Simulation summary

Q: What does DFT-HSE06 give for rhombohedral SrBaS2O8 [R-3] (under 15 GPa)?
A: The cell volume per atom is 12 Å³/atom.

Task: estimate the DFT (LDA) result for rhombohedral ZnYSbS [R-3m].
Answer: cell volume per atom 23 Å³/atom